DFT results

* TaN [#189], substitutional gold impurity at the nitrogen site: optB86b-vdW on r²SCAN geometries (remark: not checked against measurements; may not be converged with the cell's size) heat of solution of gold (references: bulk Au, N<sub>2</sub>) 9.41 eV
* a-In-Ga-O (cation ratio In:Ga = 1:1), In atom (neighbours O at 2.12, 2.14, 2.15 and 2.23 Å; H at 1.80 Å; nearest metal In at 3.24 Å; 1.8 Å from the defect) at an O vacancy holding two H (charge 0; as two H on metals; the missing O was bonded to 2 In and 2 Ga; nearest metals Ga at 2.2 Å, Ga at 2.2 Å, In at 2.3 Å, In at 2.8 Å and In at 3.4 Å): HSE06 ΔSCF on r²SCAN geometries (remark: not checked against measurements; a learned potential made the glass) ΔE<sub>B</sub>(In 3d) with respect to the pristine-film In average 0.16 eV
* CHNH<sub>2</sub>(ads) → NH<sub>2</sub>(ads) + CH(ads) on Al-terminated ZrAl3-type ZrAl<sub>3</sub>(110): rev-vdW-DF2 (remark: this method missed its lab check) activation energy from the adsorbed reactant 0.73 eV
* H-covered Ge(110) with one adatom bound to each topmost Ge, etch step (*Ge)(*GeH)2GeBr + HBr(g) → (*Ge)(*GeH)GeBr2 + *GeH2 (HBr breaking the Ge-Ge chain bond), 1.36 nm² slab model: RPBE//r²SCAN+rVV10 (remark: not checked against measurements) energy of adsorption before reaction (negative = favourable) -0.02 eV, energy of reaction (infinitely separated reactants to product) 1.65 eV
* amorphous In-Ga-Zn-O (In:Ga:Zn = 1:3:6), Ga atom (bonded to 4 O; 3.65 Å from the defect) at an O vacancy holding two H (charge 0; as two H on metals; the missing O was bonded to 1 Ga and 3 Zn; nearest metals Ga at 1.6 Å, Zn at 2.1 Å, Zn at 2.2 Å, Zn at 2.7 Å and Zn at 3.4 Å): r²SCAN (remark: not checked against measurements; a learned potential made the glass; with the core hole its sign may differ) initial-state Ga 1s core-level binding energy shift relative to the Ga average in the defect-free film 0.04 eV, ΔE<sub>B</sub>(Ga 1s, initial state) with respect to the same site in the defect-free cell -0.03 eV
* hexagonal Ta<sub>2</sub>AlC [P6<sub>3</sub>/mmc, no. 194], vacancy-mediated migration of tin, substitutional on the Al site, paired with V_Al: r²SCAN (remark: not checked against measurements) E<sub>b</sub>(solute–vacancy), with E<sub>b</sub> > 0 for attraction 0.33 eV
* amorphous In-Zn oxide (In:Zn = 1:2), H atom (of a hydroxyl; nearest O at 1.000 and 1.71 Å; its O has Zn at 1.96 Å (which has 4 O), Zn at 2.18 Å (5 O), In at 2.28 Å (6 O)) at interstitial H (charge -1; as a hydroxyl; nearest metals Zn at 2.5 Å, Zn at 2.7 Å, In at 2.8 Å, Zn at 2.8 Å and In at 3.1 Å): HSE06 on r²SCAN geometries (remark: such values missed their lab check, which had only other elements; a learned potential made the glass; it may ionize in a larger cell; metals trap two of the electrons, and in HSE06 such forms are almost never as stable as charge +1; includes a lasting rearrangement of the glass) nuclear quadrupole coupling constant C_Q of ²H 0.194 MHz, η (EFG) 0.03
* fluorinated rutile SnO2(110), with 9.3 F per nm², reaction Sn(OCH3)2* + F* + Si(CH3)3(OCH3)(g) → Sn(OCH3)3* + SiF(CH3)3(g) at a top Sn atom (originally bonded to 5 O and 1 F), 1.29 nm² cell: rev-vdW-DF2//r²SCAN+rVV10 (remark: not checked against measurements; a state may be metastable; sensitive to the slab's thickness; the last uptake includes an O atom's return to its site) reaction energy of the ligand uptake step 0.28 eV
* HfO2/SiO2 on Si(110), Si dangling bond (backed by three Si, a centre of the Pb family) with added H near the interface, 0.6 Å into the Si from interface 4, the lower (110) face of Si against SiO2: HISS (remark: one site in one model; shallow levels aren't counted; a lower structure may be missing) charge state stable for all Fermi levels in the Si band gap 0.00 e
* clean Si(100) with a buckled-dimer p(2×2) reconstruction, reaction Zr(NEtMe)4 → Zr(NEtMe)3* + NEtMe* (dissociative adsorption), lateral cell size 1.18 nm²: HSE06-D3(BJ)//r²SCAN+rVV10 (remark: its k-points omit Γ, so the gap may be too wide) calculated thin-slab band gap including surface states before the reaction 0.80 eV, energy of the slab's highest occupied state with respect to vacuum prior to reaction -5.50 eV, lowest unoccupied eigenvalue of the slab prior to the step (E<sub>vac</sub> = 0) -4.70 eV, calculated HOMO–LUMO gap of the thin slab with adsorbed reaction products (including surface states) 0.93 eV
* AbA–BcB–CaC–BcB–AbA–BcB-stacked 6-layer WS<sub>2</sub> slab, atomic planes listed from the bottom, A/B/C for anions and a/b/c for cations: r²SCAN+rVV10 lattice constant a (taken from the isolated layer and kept fixed) 3.173 Å, change in electrostatic potential from the bottom vacuum to the top vacuum -52.4 mV, out-of-plane dipole moment per unit area P_2D (positive upward) -0.464 pC/m
* zinc-blende CdTe [F-43m], Os on Cd's site, net spin 2 μB at charge 0 and 3 μB at charge -1: r²SCAN (remark: the spin is unsure; such values missed their lab check) reorganisation energy λ for q = 0, starting at the q = -1 equilibrium geometry 0.18 eV, Huang–Rhys factor S for relaxation in charge state 0 from the geometry of charge state -1 20, effective phonon energy at charge 0, 0/-1 configuration coordinate 8 meV, reorganisation energy λ for q = -1, starting at the q = 0 equilibrium geometry 0.19 eV, Huang–Rhys factor S for relaxation in charge state -1 from the geometry of charge state 0 20, effective phonon energy at charge -1, 0/-1 configuration coordinate 8 meV
* near-interface Zn_Si in a-SiO<sub>2</sub>/a-InGaZnO<sub>4</sub> (model 2), 5.7 Å from interface 2 in a-SiO<sub>2</sub>, coordinated by 4 O: HSE06 (remark: one site in one model) integrated spin density in charge state 0 0.00 Bohr magnetons, d(Zn–O), shortest bond of the Zn atom, q = 0 1.776 Å, IAO charge of the Zn atom, charge state 0 1.51 e
* rock-salt MgO, aluminum hopping between interstitial positions, path: the lowest for long-range travel, charge +1: HSE06 (remark: not checked against measurements) migration energy ΔE<sub>m</sub> 1.61 eV, activation volume for migration (positive when the barrier increases with pressure) 3.2 Å3, biaxial strain sensitivity of the activation energy for migration, (001) plane, tension positive, signed minimum over orientations -210 meV/%, biaxial strain sensitivity of the activation energy for migration, (001) plane, tension positive, signed maximum over orientations 36 meV/%, lower limit over orientations of the slope of hopping barrier versus tensile strain, uniaxial loading along [110] -178 meV/%, (∂E<sub>m</sub>/∂ε)_max over orientations, uniaxial stress along [110], tension positive 44 meV/%
* wurtzite ZnO [P63mc], C on O's site, net spin 0 μB at charge +4 and 1 μB at charge +3: DD-r²SCAN (remark: the same atoms are lower as another defect; one charge is never the lowest (negative U); an unsure charge correction; from an extrapolated curve; such barriers missed their lab check, and real ones can be far lower) ΔE<sub>b</sub> for electron capture, q = +4 (classical, from potential energy curves along the configuration coordinate) 0.07 eV, E<sub>b</sub> (Marcus), electron capture, q = +4 0.03 eV, Marcus barrier for hole capture in charge state +3 0.09 eV
* cleavage of the Si(OH)<sub>2</sub>-Si back bond (the Si-Si bond) by water with H<sub>3</sub>PO<sub>4</sub> as helper on an edge of a ten-atom Si cluster capped with H, representing a Si(100) face, in aqueous solution, associative attack at 1 molar etchant, with 3 more water molecules included explicitly: ωB97M-V/C-PCM//B3LYP-D4 (remark: this method missed its lab check) relative free energy of the product complex (PC) at 25 °C, with the sum of the isolated reactants set to zero -65.5 kJ mol⁻¹